Calculated properties

HSE06 hybrid DFT gives a defect pair of a fluorine-for-oxygen substitution and a silicon-for-hafnium substitution (F_O–Si_Hf) in ordered Hf0.5Zr0.5O2 in #7 (alloy with ordered site occupancy) (remark: some electrons of F_O–Si_Hf(-2) may be the host's own; some electrons of F_O–Si_Hf(-3) may be the host's own) an E(2−/3−) - E_VBM of 5.37 eV and an E_CBM - E(2−/3−) of 0.21 eV.
HSE06 hybrid DFT gives a vanadium-for-zinc substitution in ordered Cd0.5Zn0.5S in #26 an E(1+/0) - E_VBM of 1.74 eV and an E_CBM - E(1+/0) of 0.88 eV.
DD-RSH-CAM predicts that Mg on Y's site in YVO4 in Cmcm has an E(1+/0) - E_VBM of 2.13 eV, an E_CBM - E(1+/0) of 4.68 eV, an E(0/1−) - E_VBM of 2.23 eV and an E_CBM - E(0/1−) of 4.58 eV.
HSE06 hybrid DFT gives a lanthanum-for-strontium substitution (La_Sr) in BaSr2O3 in #164 (remark: further charges may be stable) an E(1+/0) - E_VBM of 4.14 eV and an E_CBM - E(1+/0) of 0.01 eV.